First-principles data

TM run on TiNi2Sn (space group Fm-3m), Sb substituting for Sn, 1 in 8 (remark: doubtful: it includes the strain energy of another functional's geometry) finished: substitution energy E_sub = 0.16 eV
r2SCAN run on CuFeSb (copper iron antimonide), (11-20)-oriented film, with a thickness of about 8 Å finished: calculated band-gap energy = 0.00 eV
PBEsol run on Rh7Pt (space group Fm-3m), Ni substituting for Pt, 1 in 4 finished: substitution energy E_sub = 0.34 eV
r2SCAN run on Ca2LaGa6 (space group P6/mmm), (10-10) surface, 12.7 Å film finished: calculated band-gap energy = 0.00 eV